First-principles data

When rhombohedral NaLiTaNbO6 (space group R3) is calculated with PBEsol, the average electron effective mass is 1.20 m_e.

When SiAs2O7 (space group P21/c) is calculated with PBEsol, the average electron effective mass is 0.44 m_e.

When r-boron nitride is calculated with non-SCC DFTB+LJ (tight binding), the average electron effective mass is 0.81 m_e.

When monoclinic SnPtS4 (space group C2/m) is calculated with PBE+D3(BJ), the average electron effective mass is 0.41 m_e.

When NaLiCu2Hf4Se10 (space group Amm2) is calculated with PBE (remark: doubtful), the average electron effective mass is 0.54 m_e.

When a 2D sheet of ordered ZrSe0.5S1.5 is calculated with PBE, the average electron effective mass is 0.39 m_e.

When monoclinic MnCdV2O7 (space group C2) is calculated with AM05 (remark: not the ground state; doubtful), the average electron effective mass is 1.97 m_e.

We ran LAK on Hf3SiO8 (space group Immm) and found that its average electron effective mass is 0.90 m_e.

When monoclinic MgCdSeS (space group Cm) is calculated with PBE+D3(BJ), the average electron effective mass is 0.16 m_e.

We ran LDA on monoclinic Cu4BiSb3S8 (space group Pm) and found that its average electron effective mass is 0.56 m_e.

We ran LAK on orthorhombic ordered InTe0.5S0.5 (space group Pmn21) (remark: doubtful: the k-points may have missed a band edge, or a crossing of bands) and found that its average electron effective mass is 0.28 m_e.

When a 2D sheet of monoclinic SnPtSSe3 (space group Pm) (thickness 1 layer) is calculated with PBEsol, the average electron effective mass is 0.49 m_e.

When ZnIn2Te3Se (space group Cm) is calculated with PBE+D3(BJ) (remark: doubtful), the average electron effective mass is 0.09 m_e.

When a 2D sheet of monoclinic ordered Mg0.5Zn0.5Cl2 (space group C2/m) (thickness 1 layer) is calculated with PBE+D3(BJ), the average electron effective mass is 0.48 m_e.

When Zr2SnGeO8 (space group I-42m) is calculated with PBEsol, the average electron effective mass is 0.43 m_e.

We ran PBE on monoclinic cadmium metastannate (CdSnO3) (space group C2/m) and found that its average electron effective mass is 0.17 m_e.

When a 2D sheet of trigonal HfSSe (space group P3m1) (thickness 1 layer) is calculated with LDA, the average electron effective mass is 0.35 m_e.

When trigonal ordered Mg0.5Zn0.5Se (space group P3m1) is calculated with PBE, the average electron effective mass is 0.13 m_e.

We ran PBE on monoclinic Al6P3Sb2As (space group C2) (remark: doubtful) and found that its average electron effective mass is 0.28 m_e.

We ran r2SCAN+rVV10 on a 2D sheet of monoclinic SnPtS2Se2 (space group P2/m) (thickness 1 layer) and found that its average electron effective mass is 0.45 m_e.

We ran r2SCAN+D3(BJ) on In5GaSe6 (space group Cm) and found that its average electron effective mass is 0.12 m_e.

When a 2D sheet of trigonal ZrMoTeO8 (space group P3m1) (thickness 1 layer) is calculated with PBE+D3(BJ) (remark: doubtful), the average electron effective mass is 2.82 m_e.

We ran rev-vdW-DF2 on a 2D sheet of trigonal ScGe2SbS5 (space group P3m1) (thickness 1 layer) and found that its average electron effective mass is 1.11 m_e.

When rhombohedral InSc2AlO6 (space group R3) is calculated with PBE, the average electron effective mass is 0.49 m_e.